Calculations on LiSr4Si4N8F (P4nc) with r²SCAN yield a volume per atom of 13.3 Å³ per atom.

Calculations on the gadolinium nickel germanide GdNiGe3 (Cmmm) with r²SCAN yield a modulus of elasticity in shear of 70 GPa and a Young modulus of 173 GPa.

Calculations on the lutetium tungsten oxide Lu6WO12 (R-3) with r²SCAN+rVV10 yield a particle elongation (Gibbs–Wulff construction) of 1, a flatness of the crystal's equilibrium form of 1.16, an area fraction of the dominant facet family in the Wulff shape of 60 %, a Wulff-averaged surface energy of 1.303 J m-2, an E_form (5 nm NP) of -3.513 eV atom⁻¹ and an equilibrium morphology sphericity of 0.87.

Calculations on K2SnBr6 (P21/c) with r²SCAN+rVV10 yield a calculated density of 3.90 g/cm3, an energy relative to competing phases of -70 meV/atom and a cohesive energy Ec of 2.94 eV atom⁻¹. Measurements on K2SnBr6 (phase not stated) find a density of 3.783 g/cm³.

With r²SCAN, we obtain for the (001) surface of YIr4B4 (P42/nmc) (remark: on (001), nearest to Ir and Y) a final-state energy for CH4 dissociation onto adjacent sites (r2SCAN) of 0.08 eV.

Calculations on Mg2Ga2SeS4 (P-3m1) with HSE06 yield a calculated minimum direct band gap of 1.34 eV and a calculated Eg (with SOC) of 1.20 eV.

With r²SCAN, we obtain for the (2-1-12) surface of BaSiTeO6 (P312) a surface energy of 0.85 J m-2.

Calculations on the magnesium phosphide MgP2 (Pna21) with HSE06 yield a calculated band gap of 2.05 eV.